First-principles data

crystal, symmetry, method, result
LaYH2Cl4, "P-6m2, hexagonal", r2SCAN+rVV10, "per-atom electron population of the occupied Cl(3p) states 5.4; chlorine 3p band centre (filled states only, valence band top at zero) -2.15 eV"
Ag5O2(PO4)2, "P-1, triclinic", r²SCAN, mean net atomic charge of Ag from Bader analysis 1.02 e; mean net atomic charge of P from Bader analysis 3.84 e; mean net atomic charge of O from Bader analysis -1.28 e
Sn2SiS4, "P21/c, monoclinic", r2SCAN+rVV10, hole mass 20° off the c-axis 1.1 m_0; effective mass of holes at 20° to the bc-plane normal 2.9 m_0; hole eff. mass (b direction) 3.7 m_0
Ba3Rh4Sb4, "Immm, orthorhombic", r2SCAN+rVV10, DOS at EF 0.66 per eV per atom
PtS4F, "P-1, triclinic", r2SCAN+rVV10, electron effective mass 1.10 m_0
LaY3Co2, "C2/m, monoclinic", r²SCAN, μ_La 0.09 μ_B
Hf6Al6N, "Fd-3m, cubic", r²SCAN, reflectance at a wavelength of 450 nm 52 %; reflectance at a wavelength of 550 nm 51 %; reflectance at a wavelength of 633 nm 49 %; reflectance at a wavelength of 650 nm 50 %
NiRh2Cu, Pmm2, r²SCAN, mean combined spin moment of each Ni atom and the polarization it induces 0.78 μ_B